First-principles data

* TiO$_2$ in non-crystalline form, reaction Ti-O + HBr → Ti-Br + H-O of one molecule with one Ti-O bond, site selected as typical, Ti–O distance 1.74 Å, first shell of 6 O for the attacked Ti and 2 Ti for the leaving O, Ti–O–Ti = 165°: r²SCAN+rVV10 (remark: this method missed its lab check on reaction energies; a learned potential made the glass; other bonds change too; the search is unsure in glasses with a metal; the molecule splits at another bond first; the attacked bond doesn't fully break) Gibbs free energy of reaction at 25 °C with each gas at 1 bar 2.28 eV, Gibbs free energy of reaction at 400 °C with each gas at 1 bar 2.93 eV, Gibbs free energy of reaction at 900 °C with each gas at 1 bar 3.77 eV